DFT results

* MnNi7 (space group I4/mmm), on the lattice of MnFe7: r²SCAN net spin moment 1.01 μB/atom
* In4BNP4 (space group R3m), ε_[0001] = -2.4%, uniaxial: r²SCAN ΔE vs. the undeformed cell 6.239 meV/atom, uniaxial stress (+ tensile, − compressive) -3.914 GPa
* TaTiIr10 (space group Pmmm): GGA-PBEsol volume 14.3 A^3/atom
* C7H5NO5 (space group P-1), (100) biaxial strain, ε = -1.6%: r²SCAN+D3(BJ) calculated band gap 2.72 eV
* ordered Rb1.5K0.5CuSb (space group Pm): r²SCAN (remark: doubtful) directional harmonic mean hole mass ⟨1/m_h*⟩⁻¹ 1.916 m₀
* BaPt2Ge (space group P63/mmc): GGA-PBEsol density of states N(E) averaged over approximately E_F ± 0.2 eV 0.489 states/eV per atom
* Mg2PtO4 (space group Cmmm): RS-DDH calculated direct band gap 4.412 eV
* Mg2CdZnS4 (space group Cm): vdW-DF-cx volume 23.0 A^3/atom
* PdAl2F5 (space group P4/mmm), constrained to the PdTl2F5 lattice: vdW-DF-cx density of states N(E) averaged over approximately E_F ± 0.2 eV 0.070 states/eV per atom
* Sn2Cd3S3Se2 (space group Imm2): GGA-PBEsol calculated band gap 0.58 eV
* V2Mn3Co (space group R-3m): SevenNet-0 (machine-learned potential) E_form -0.12 eV/atom
* LaAlS3 (space group R-3c): HSE06 (remark: doubtful: the cells may differ in a second way, such as a distortion that only some of them made, so their differences needn't come from the stated change) calculated band gap 2.21 eV